PBEsol gives KGdSn2O6 in P4/mmm a mass per unit volume of 6.706 g cm⁻³, a nearest-neighbor distance averaged over all atoms of 2.173 Å, an a-axis length of 4.019 Å, a c-axis length of 8.121 Å and an average nearest-neighbor distance at the 12-coordinate Gd site of 2.702 Å.
PBE predicts that TiAl3O6 in R3 has a mass per unit volume of 4.013 g cm⁻³, a nearest-neighbor distance averaged over all atoms of 1.893 Å, an a-axis length of 4.913 Å, a c-axis length of 13.35 Å and an average nearest-neighbor distance at the 6-coordinate Ti site of 2.063 Å.
LDA predicts that B1 ZnO has a mass per unit volume of 7.206 g cm⁻³, a nearest-neighbor distance averaged over all atoms of 2.109 Å, an a-axis length of 4.217 Å and an average nearest-neighbor distance at the 6-coordinate Zn site of 2.109 Å. Experimentally, it has a density of 6.91 g/cm³ (rock salt) and a = 4.275 Å (rocksalt, high-pressure phase, X-ray diffraction).
PBEsol predicts that Hf3V2Al3 in P63/mcm has a mass per unit volume of 8.759 g cm⁻³, a nearest-neighbor distance averaged over all atoms of 2.684 Å, an a-axis length of 7.860 Å, a c-axis length of 5.090 Å and an average nearest-neighbor distance at the 8-coordinate V site of 2.658 Å.
PBEsol predicts that RbO3Cl in P21/m has a mass per unit volume of 2.910 g cm⁻³, a nearest-neighbor distance averaged over all atoms of 1.786 Å, an a-axis length of 4.873 Å, a lattice constant b of 5.751 Å, a conventional-cell β of 108.8 degrees and an average nearest-neighbor distance at the 9-coordinate Rb site of 3.033 Å. Experimentally, RbO3Cl (hexagonal, R3m) has a density of 3.19 g/cm³.
PBE predicts that W2CoNiSi8 in P2/m has a mass per unit volume of 6.778 g cm⁻³, a nearest-neighbor distance averaged over all atoms of 2.335 Å, an a-axis length of 6.417 Å, a lattice constant b of 3.701 Å, a c-axis length of 7.632 Å and a conventional-cell β of 106.3 degrees.
r2SCAN predicts that Ta2I in C2/m has a mass per unit volume of 12.65 g cm⁻³, a nearest-neighbor distance averaged over all atoms of 2.730 Å, an a-axis length of 5.484 Å, a lattice constant b of 3.512 Å, a c-axis length of 6.704 Å and a conventional-cell β of 96.13 degrees.
PBEsol predicts that FePt in Pm-3m (remark: not the ground state) has a mass per unit volume of 15.26 g cm⁻³, a nearest-neighbor distance averaged over all atoms of 2.608 Å, an a-axis length of 3.011 Å and an average nearest-neighbor distance at the 8-coordinate Pt site of 2.608 Å. As measured, FePt (P4/mmm) has a density of 15.5 g/cm³ (equiatomic permanent-magnet alloy).
r²SCAN+D3(BJ) predicts that K2CdF2Br2 in P4/mmm has a mass per unit volume of 3.433 g cm⁻³, a nearest-neighbor distance averaged over all atoms of 2.574 Å, an a-axis length of 4.522 Å, a c-axis length of 9.186 Å and a mean first-shell distance at the Br site of 2.686 Å.
PBE+D3(BJ) predicts that WMoO4 in P-6m2 has a mass per unit volume of 8.272 g cm⁻³, a nearest-neighbor distance averaged over all atoms of 2.043 Å, an a-axis length of 2.823 Å, a c-axis length of 9.999 Å and an average nearest-neighbor distance at the 3-coordinate O site of 2.043 Å.
PBEsol predicts that Ba2SrSeO6 in Fm-3m has a mass per unit volume of 6.142 g cm⁻³, a nearest-neighbor distance averaged over all atoms of 2.101 Å, an a-axis length of 8.344 Å and an average nearest-neighbor distance at the 6-coordinate Se site of 1.819 Å.
PBE+D3(BJ) gives InGaS2 in R3m a mass per unit volume of 4.362 g cm⁻³, a nearest-neighbor distance averaged over all atoms of 2.445 Å, an a-axis length of 3.728 Å, a c-axis length of 23.59 Å and an average nearest-neighbor distance at the 3-coordinate S site of 2.445 Å.
r2SCAN predicts that Cs3CoBr5 in I4/mcm has a mass per unit volume of 3.999 g cm⁻³, a nearest-neighbor distance averaged over all atoms of 2.957 Å, an a-axis length of 9.679 Å, a c-axis length of 15.20 Å and an average nearest-neighbor distance at the 4-coordinate Co site of 2.394 Å. In the lab, it shows a = 9.62, c = 15.16 Å (tetragonal).
PBEsol predicts that cubic HfO2 in Fm-3m has a mass per unit volume of 10.90 g cm⁻³, a nearest-neighbor distance averaged over all atoms of 2.184 Å, an a-axis length of 5.044 Å and a shortest Hf nearest-neighbor distance of 2.184 Å. Measurements on it find a density of 10.3 g/cm³ (fluorite, high-temperature phase) and a = 5.11 Å (cubic).
PBE+D3(BJ) gives 1T-NiTe2 a mass per unit volume of 7.990 g cm⁻³, a nearest-neighbor distance averaged over all atoms of 2.575 Å, an a-axis length of 3.836 Å, a c-axis length of 5.119 Å and a shortest Ni nearest-neighbor distance of 2.575 Å. In experiments on it, the density is 7.35 g/cm³ (melonite, average value) and a = 3.855 Å (CdI2 type).
PBE+D3(BJ) gives Cd3S2Se in C2 a mass per unit volume of 6.037 g cm⁻³ and a conventional-cell β of 90.17 degrees.
r2SCAN gives LiInO2 in P4/mmm (started as P4mm) a mass per unit volume of 6.259 g cm⁻³, a nearest-neighbor distance averaged over all atoms of 2.001 Å, an a-axis length of 3.755 Å, a c-axis length of 2.894 Å and a shortest In nearest-neighbor distance of 2.370 Å.
PBE predicts that PbZnS2 in R-3m has a mass per unit volume of 6.520 g cm⁻³, a nearest-neighbor distance averaged over all atoms of 2.703 Å, an a-axis length of 3.896 Å, a c-axis length of 19.57 Å and an average nearest-neighbor distance at the 6-coordinate Pb site of 2.959 Å.
PBE+D3(BJ) predicts that AlB3Sb2P2 in Pmm2 has a mass per unit volume of 3.917 g cm⁻³, a nearest-neighbor distance averaged over all atoms of 1.999 Å, an a-axis length of 3.481 Å, a lattice constant b of 6.787 Å, a c-axis length of 6.547 Å and a mean first-shell distance at the Sb site of 2.196 Å.
PBE gives CoNiSi4 in Imma a mass per unit volume of 4.895 g cm⁻³, a nearest-neighbor distance averaged over all atoms of 2.314 Å, an a-axis length of 7.611 Å, a lattice constant b of 10.77 Å and a c-axis length of 7.615 Å.
PBEsol predicts that GeTeO4 in Cmmm has a mass per unit volume of 6.150 g cm⁻³, a nearest-neighbor distance averaged over all atoms of 1.960 Å, an a-axis length of 6.755 Å, a lattice constant b of 6.805 Å, a c-axis length of 3.104 Å and an average nearest-neighbor distance at the 6-coordinate Ge site of 1.942 Å.
PBEsol predicts that HfSi3C4 in R3m has a mass per unit volume of 5.556 g cm⁻³, a nearest-neighbor distance averaged over all atoms of 1.920 Å, an a-axis length of 3.175 Å, a c-axis length of 31.93 Å and an average nearest-neighbor distance at the 4-coordinate Hf site of 2.104 Å.
PBEsol gives Cr in Im-3m a mass per unit volume of 7.763 g cm⁻³, a nearest-neighbor distance averaged over all atoms of 2.436 Å, an a-axis length of 2.812 Å and an average nearest-neighbor distance at the 8-coordinate Cr site of 2.436 Å. In the lab, it shows a density of 7.194 g/cm³ (bcc, 293 K, X-ray) and a = 2.881 Å (cubic, unreacted Cr layer in SiC/Cr/SiC diffusion bond, X-ray diffraction).
PBE gives AlB3N2Sb2 in P3m1 (at 1 GPa) a mass per unit volume of 5.282 g cm⁻³, a nearest-neighbor distance averaged over all atoms of 1.870 Å and a mean first-shell distance at the Sb site of 2.478 Å.